Computed values

Crystal  Symmetry  Theory  Remark  Formation energy [eV/atom]  observed
monoclinic tetrachlorotitanium  C2/c, #15  r2SCAN+D3(BJ)  doubtful: it includes the strain energy of another functional's geometry  -1.87  -
tetragonal tungsten(VI) sulfide  P4/ncc, #130  PBE  -  -0.34  -
tetragonal Ho-Fe-Sn compound HoFe2Sn2  I4/mmm, #139  r²SCAN  doubtful: it includes the strain energy of another functional's geometry  -0.17  -
trigonal NbW3S7Se  P3m1, #156  PBE+rVV10L  doubtful: it includes the strain energy of another functional's geometry  -0.88  -
tetragonal Mg-Lu-In-Ga compound MgLuIn3Ga3  P-4m2, #115  PBE  doubtful: it includes the strain energy of another functional's geometry  -0.15  -
cubic cesium manganese hydride CsMnH3  Pm-3m, #221  PBEsol  -  0.12  -
trigonal PtHf2S2Se4  P3m1, #156  rev-vdW-DF2  -  -1.09  -
monoclinic hafnium(IV) silicate  P2, #3  PBE  -  -3.03  HfSiO4 (hafnon (zircon structure), I41/amd): formation enthalpy -2050.6 kJ/mol (298 K, drop solution calorimetry)
monoclinic Re2Ta2S5Se3  Pm, #6  PBE+D3(BJ)  -  -0.87  -
tetragonal yttrium scandium aluminum nitride YSc2AlN4  I-4m2, #119  PBE  doubtful: it includes the strain energy of another functional's geometry  -1.55  -
monoclinic hafnium tungsten titanium silicide HfW2TiSi4  Pm, #6  PBEsol  -  -0.46  -
BaTiSi3O9  P-6c2  PBE  -  -2.95  -
SrReO3  P63mc  vdW-DF-C09  -  -2.21  -
trigonal Ta-Ag compound Ta2Ag  P-3m1, #164  MACE-MPA-0 (machine-learned potential)  -  0.37  -
orthorhombic AuYS2O8  Amm2, #38  LDA  -  -1.92  -
tetragonal BeHg2SeTe2  I-4m2, #119  SevenNet-l3i5 (machine-learned potential)  -  -0.23  -
trigonal NaSbTe2  P3m1, #156  PET-OMat-S (machine-learned potential)  -  -0.35  -
cubic Ca-Au compound CaAu5  F-43m, #216  MACE-MPA-0 (machine-learned potential)  -  -0.41  -
rhombohedral AlBAsSb  R3m, #160  PET-OMat-S (machine-learned potential)  doubtful: it includes the strain energy of another functional's geometry  0.29  -
SrSc2ZrO6  R32  SevenNet-0 (machine-learned potential)  -  -3.25  -
MgCdZn2S4  P3m1  PET-OMAD-S (machine-learned potential)  -  -0.90  -
W3Co8Al  R3m  PET-OMat-S (machine-learned potential)  -  -0.03  -
trigonal magnesium mercury zinc sulfide MgHgZn2S4  P3m1, #156  PBEsol  doubtful: it includes the strain energy of another functional's geometry  -0.79  -
wurtzite indium monoarsenide  P63mc, #186  SCAN  -  -0.32  InAs (F-43m): formation enthalpy -58.601 kJ/mol, or -0.30368 eV/atom (298 K)